We ran r²SCAN+rVV10 with HSE06 band edges + a polaron self-interaction correction on Ba substituting for B in h-boron nitride (remark: this method missed its lab check on levels) and found that its zero phonon line (electron capture at charge 0) is 2.80 eV, its relaxation energy (electron capture at charge 0) is 0.68 eV, its mean phonon energy (electron capture at charge 0) is 105 meV, its classical barrier to nonradiative capture (electron capture at charge 0) is 1.66 eV and its emission width at 300 K (electron capture at charge 0) is 0.64 eV.

When Mo substituting for Si in disilicon dinitride oxide (space group #36) is calculated with HSE06 hybrid DFT, the zero phonon line (electron capture at charge +1) is 4.27 eV, the relaxation energy (electron capture at charge +1) is 0.92 eV, the mean phonon energy (electron capture at charge +1) is 110 meV, the lower bound on the Huang Rhys factor (electron capture at charge +1) is 8.4, the classical barrier to nonradiative capture (electron capture at charge +1) is 3.05 eV and the emission peak if radiative (electron capture at charge +1) is 3.35 eV.

We ran HSE06 hybrid DFT on Ti substituting for Ca in fluorite calcium fluoride (remark: this method missed its lab check on levels) and found that its zero phonon line (electron capture at charge +2) is 5.66 eV, its relaxation energy (electron capture at charge +2) is 1.96 eV, its mean phonon energy (electron capture at charge +2) is 59 meV, its lower bound on the Huang Rhys factor (electron capture at charge +2) is 33.3, its classical barrier to nonradiative capture (electron capture at charge +2) is 1.75 eV and its emission peak if radiative (electron capture at charge +2) is 3.70 eV.

We ran r²SCAN with HSE06 band edges on C on Zr's site in ZrO2 (space group P42/nmc) (remark: an unsure finite-size correction) and found that its zero phonon line (hole capture at charge -4) is 4.07 eV, its relaxation energy (hole capture at charge -4) is 1.03 eV, its mean phonon energy (hole capture at charge -4) is 67 meV, its lower bound on the Huang Rhys factor (hole capture at charge -4) is 15.5, its classical barrier to nonradiative capture (hole capture at charge -4) is 2.24 eV and its emission width at 300 K (hole capture at charge -4) is 0.67 eV.

When Cr on Al's site in AlSb (space group F-43m) is calculated with r²SCAN+rVV10 with HSE06 band edges (remark: this method missed its lab check on levels), the zero phonon line (electron capture at charge 0) is 0.94 eV, the relaxation energy (electron capture at charge 0) is 0.14 eV, the mean phonon energy (electron capture at charge 0) is 29 meV, the lower bound on the Huang Rhys factor (electron capture at charge 0) is 4.8, the classical barrier to nonradiative capture (electron capture at charge 0) is 1.15 eV and the emission width at 300 K (electron capture at charge 0) is 0.21 eV.

We ran HSE06 hybrid DFT on Re substituting for Si in ordered Ge<sub>0.25</sub>Si<sub>0.75</sub> (space group #115) (an ordered alloy, on the 1c site with 4 Si neighbours at a mean 2.36 Å) (remark: this method missed its lab check on levels) and found that its zero phonon line (electron capture at charge 0) is 0.60 eV, its relaxation energy (electron capture at charge 0) is 0.06 eV, its emission peak if radiative (electron capture at charge 0) is 0.54 eV and its emission width at 300 K (electron capture at charge 0) is 0.13 eV.

We ran r²SCAN with HSE06 band edges on a Fe interstitial defect in aluminum nitride (remark: a lower state may be missing) and found that its zero phonon line (hole capture at charge 0) is 3.79 eV, its relaxation energy (hole capture at charge 0) is 1.26 eV, its mean phonon energy (hole capture at charge 0) is 61 meV, its lower bound on the Huang Rhys factor (hole capture at charge 0) is 20.6, its classical barrier to nonradiative capture (hole capture at charge 0) is 1.26 eV and its emission width at 300 K (hole capture at charge 0) is 0.72 eV.

We ran DD-RSH-CAM on Bi on Ga's site in wurtzite GaN (space group P63mc) and found that its zero phonon line (hole capture at charge +1) is 1.82 eV, its relaxation energy (hole capture at charge +1) is 0.64 eV, its mean phonon energy (hole capture at charge +1) is 72 meV, its lower bound on the Huang Rhys factor (hole capture at charge +1) is 8.9, its classical barrier to nonradiative capture (hole capture at charge +1) is 0.54 eV and its emission peak if radiative (hole capture at charge +1) is 1.18 eV.

When interstitial Zn in B4C (space group Cm) is calculated with r²SCAN with HSE06 band edges (remark: a lower state may be missing), the zero phonon line (hole capture at charge 0) is 1.91 eV, the relaxation energy (hole capture at charge 0) is 1.02 eV and the emission width at 300 K (hole capture at charge 0) is 0.62 eV.

We ran DD-RSH-CAM on Ag on W's site in 2H-WSe2 (space group P63/mmc) (remark: a lower state may be missing) and found that its zero phonon line (electron capture at charge 0) is 0.91 eV, its relaxation energy (electron capture at charge 0) is 0.10 eV, its mean phonon energy (electron capture at charge 0) is 22 meV, its lower bound on the Huang Rhys factor (electron capture at charge 0) is 4.7, its classical barrier to nonradiative capture (electron capture at charge 0) is 1.60 eV and its emission peak if radiative (electron capture at charge 0) is 0.81 eV.

When Sb substituting for Al in ordered Ga<sub>0.125</sub>Al<sub>0.875</sub>N (space group #8) (an ordered alloy, on the 4b site with 4 N neighbours at a mean 1.89 Å) is calculated with r²SCAN with HSE06 band edges (remark: an unsure finite-size correction), the zero phonon line (hole capture at charge +1) is 3.04 eV, the relaxation energy (hole capture at charge +1) is 0.97 eV, the mean phonon energy (hole capture at charge +1) is 75 meV, the lower bound on the Huang Rhys factor (hole capture at charge +1) is 12.9, the classical barrier to nonradiative capture (hole capture at charge +1) is 1.11 eV and the emission width at 300 K (hole capture at charge +1) is 0.67 eV.

We ran DD-RSH-CAM on O substituting for As in gallium(III) arsenide (remark: a charge may not be stable; this method missed its lab check on levels) and found that its zero phonon line (hole capture at charge 0) is 0.94 eV, its relaxation energy (hole capture at charge 0) is 0.40 eV, its mean phonon energy (hole capture at charge 0) is 20 meV, its lower bound on the Huang Rhys factor (hole capture at charge 0) is 19.8, its classical barrier to nonradiative capture (hole capture at charge 0) is 0.18 eV and its emission peak if radiative (hole capture at charge 0) is 0.54 eV.